Simulation summary

crystal	case	theory	n at 532 nm (for ħω < direct E$_{g}$)	Δn at 532 nm (for hν < direct E$_{g}$)
tetragonal Sr$_{2}$MgWO$_{6}$	gap: HSE06, wavelength: 532, thickness: 500	r2SCAN with independent particles and HSE06's gap, at 532 nm	2.10	0.008